Computed values

formula & system & theory & remark & nuclear quadrupole coupling constant C_Q of ¹⁷O [MHz] \\
\hline
InGaZnO$_{4}$ (amorphous, quench rate = 270 K/ps) & O atom (bonded to 2 In and 1 Ga; 3.69 Å from the defect) at interstitial H (charge -1; as a hydroxyl; nearest metals Ga at 2.5 Å, Zn at 2.6 Å, Zn at 2.7 Å, In at 2.7 Å and Zn at 2.8 Å) & LAK on r2SCAN geometries & such values missed their lab check; a learned potential made the glass; it may ionize in a larger cell; metals trap two of the electrons, and in HSE06 such forms are almost never as stable as charge +1; includes a lasting rearrangement of the glass & 3.56 \\